Simulation summary

PBEsol ΔSCF on r2SCAN+rVV10 geometries run on CoSi2(111) (bare, Si-Co-Si termination), Cl atom (in Cl2OW; bonded to W, and to Si and Co of the surface) of reacted WOCl4 (split into Cl2OW (on Co and Si), Cl (on Si) and Cl (on Co and Si)), 0.91 nm⁻² coverage (remark: its lab check passed, but had no case like this; other products may be lower) finished: core-level Cl 2p3/2 binding energy (from the Fermi level, calibrated to one measured line) = 199.21 eV
r²SCAN run on wurtzite GaN, complex formed by a lithium dopant on a gallium site and a manganese dopant on a gallium site (LiGa–MnGa), charge -2, Cs symmetry, local vibrational mode: the 4th highest of 8, mostly of atoms other than the defect's Li, in a phonon gap (remark: its lab check passed, but had no case like this) finished: isotope shift of the harmonic wavenumber (⁶Li in place of ⁷Li at the defect's Li) = 3.4 cm-1, isotope shift of the harmonic wavenumber (¹⁵N in place of ¹⁴N at an N 2.03 Å from the defect's Li) = -6.9 cm-1
HSE run on N_O near the Al2O3/Al0.25Ga0.75N(0001) interface, 2.9 Å into amorphous Al2O3 from interface 2 (N face, (000-1), of Al0.25Ga0.75N), site bonded to 3 Al (remark: one site in one model; a metastable level; its depth differs with its charge; this method missed its lab check; includes rebonding) finished: mass-weighted displacement ΔQ between the charge states (+1/0) = 8.7 amu^½ Å
r²SCAN run on amorphous gallium-zinc oxide (5:1 Ga:Zn), O atom (bonded to 2 Ga and 1 Zn; 3.21 Å from the defect) at an O vacancy (charge +2; the missing O was bonded to 3 Ga; nearest metals Ga at 1.7 Å, Ga at 2.4 Å, Ga at 2.7 Å, Ga at 2.9 Å and Ga at 3.2 Å) (remark: not checked against measurements; a learned potential made the glass; without the cell's charged background, about 0.2 eV higher per unit of positive charge; with the core hole its sign may differ) finished: initial-state O 1s binding-energy shift (relative to its element's mean in the defect-free film) = 0.09 eV, initial-state O 1s binding-energy shift (relative to the same atom without the defect) = 0.14 eV
r²SCAN run on zinc-blende AlP in F-43m, Li on Al's site finished: Bader charge of the Li atom (defect charge -2) = 0.85 e
r2SCAN+rVV10 run on bare Al(111) slab, Cl atom (in Cl4W; bonded to W; one of 2 alike) of the adsorbed product of the step WCl5 → WCl4* + Cl*, 0.91 nm⁻² coverage (remark: the product may have lower forms) finished: bond length Cl-W = 2.37 Å, height above the adsorbate-free surface's top heavy atom = 2.8 Å
PBEsol ΔSCF on r2SCAN+rVV10 geometries run on HfO2(-111) (monoclinic, fluorinated, F coverage 18.3 nm⁻²), Si atom (bonded to 3 H and N; Si-N 1.75 Å; one of 2 alike) of intact adsorbed trisilylamine, 0.76 nm⁻² coverage (remark: not checked against measurements; the surface is metastable, as it has a lower form; a bond of the surface opens) finished: core-level Si 2p3/2 binding-energy shift (relative to Si bonded to 3 H and N in gaseous SiH3(NSi2H6)) = -0.45 eV
rev-vdW-DF2 run on reaction Ir(cod)(Cp)* → Ir(cyclo[CCH2CH2CHCHCH2CH2CH])(Cp)* + H* on Ir(211) precovered with 7.7 CO per nm², 1.82 nm² cell, cod: 1,5-cyclooctadiene (remark: this method missed its lab check on clean surfaces' barriers) finished: activation barrier from the adsorbed reactant = 0.72 eV
GGA-PBEsol run on a-InGaZnO4 with 6.9 surface OH sites per nm², band of the Zr-O stretch of O bonded to two Zn and Zr (mixed with the symmetric Zn-O stretch of O bonded to two Zn and Zr; one mode per cell) at the reacting site after the step O-ZrCl3* + H2O → O-ZrCl2(OH)* + HCl (earlier: ZrCl4 binds at O-H and loses Cl as HCl), simulation cell of 1.2 nm² (remark: such values missed their lab check in r2SCAN+rVV10; one small patch, and a learned potential made the glass; other bonds also changed, which the equation doesn't show; the product may have lower forms) finished: harmonic wavenumber = 683 cm-1
LAK on r2SCAN geometries run on amorphous indium gallium zinc oxide with an atomic ratio of In:Ga:Zn = 3:2:1, O atom (bonded to 3 In and 1 Ga at 1.91 to 2.45 Å), quenched, defect-free, sample ID 7 (remark: such values missed their lab check; a learned potential made the glass; the sign means little, as η is near 1) finished: quadrupole coupling C_Q of ¹⁷O = -3.78 MHz
r²SCAN run on IrSi in Pnma, free-standing 0.83 nm thick (101) film, 12 atomic layers, both faces Ir-terminated and cut 0.21 Å above the next Si layer (remark: this method missed its lab check on elements' work functions; magnetic here, unlike the bulk, perhaps spuriously) finished: work function = 4.59 eV
HSE06 on r2SCAN geometries run on amorphous In-Ga-Zn oxide (In:Ga:Zn = 1:4:1), O atom (bonded to 3 Ga; 2.56 Å from the defect) at an O vacancy (charge +2; the missing O was bonded to 2 Ga and 1 Zn; nearest metals Ga at 2.1 Å, Ga at 2.4 Å, Ga at 2.8 Å, Ga at 3.0 Å and Zn at 3.2 Å) (remark: such values missed their lab check; a learned potential made the glass) finished: quadrupole coupling C_Q of ¹⁷O = 6.45 MHz